Simulation summary

r2SCAN meta-GGA run on BiTi8O7 (bismuth titanium oxide) (space group Cmmm) finished: shear elastic modulus = 91 GPa, E = 231 GPa